titanium ditelluride in No. 139; LDA (remark: doubtful: it includes the strain energy of another functional's geometry); ΔEf -0.1 eV/atom [expt.: TiTe2 (P-3m1): formation enthalpy = -50.9 kcal/mol]